First-principles data

Sn on Si's site next to a vacancy of Si in diamond cubic Si (Fd-3m) (charge +1, spin 1/2, about C2h symmetry, nucleus: Si with 4 Si at 2.36 to 2.39 Å, 3.92 Å from the atom with the most spin, mean of 2 alike) was studied in PBEsol on HSE06 geometries (remark: sensitive to the k-mesh; the isotropic part lacks core polarization), where its isotropic HFCC of ²⁹Si equals -7.45 MHz and its anisotropic ²⁹Si hyperfine constant b (A∥ = a + 2b) equals -1.70 MHz.